Crystal, Space group, Method, Remark, Formation energy [eV per atom], measured
monoclinic CaPbP2O8, "C2/c, no. 15", DFT-PBEsol, -, -2.22, -
monoclinic copper niobium oxide Cu2Nb2O7, "C2/m, no. 12", MACE-MPA-0 (machine-learned potential), -, -1.88, -
tetragonal beryllium copper iodide BeCu2I4, "I-42m, no. 121", DFT-r2SCAN, -, -0.54, -
Mn4SSe3, Amm2, DFT-r2SCAN, not the ground state; doubtful, -0.92, -
BaB6, Pm-3m, DFT (LDA), -, -0.44, "formation enthalpy = -79.6 kcal/mol, or -0.493 eV/atom (298 K)"
trigonal platinum palladium selenide Pt2PdSe6, "P-31c, no. 163", optB88-vdW, doubtful: it includes the strain energy of another functional's geometry, -0.31, -
tetragonal beryllium copper aluminum telluride Be2CuAlTe4, "I-42m, no. 121", DFT (LDA), -, -0.32, -
orthorhombic BaZnGa2 intermetallic, "Cmcm, no. 63", DFT (LDA), doubtful: it includes the strain energy of another functional's geometry, -0.36, -
Ag3AuCd2Ge2S4Se4, C2, DFT-PBEsol, -, -0.27, -
orthorhombic Sc2MnCuGa4 intermetallic, "Amm2, no. 38", DFT-PBEsol, -, -0.45, -
rhombohedral lead magnesium tin sulfide Pb2MgSn2S5, "R-3m, no. 166", DFT-PBEsol, -, -0.66, -
trigonal ZrMoSi2C4, "P3m1, no. 156", MS-PBEl, doubtful: it includes the strain energy of another functional's geometry, 0.13, -
tetragonal Nb2VAu2 intermetallic, "I4/mmm, no. 139", PET-MAD-S 1.6 (machine-learned potential), -, -0.15, -
monoclinic Si3TeO8, "C2, no. 5", MACE-MPA-0 (machine-learned potential), -, -2.49, -
tetragonal Au4Cu3 intermetallic, "I4/mmm, no. 139", PET-MAD-S 1.6 (machine-learned potential), doubtful: it relaxed to a cell whose proportions differ from the given one's by over 8%, -0.02, -
Pb2RuTaO6, P4/mmm, WC, -, -1.66, -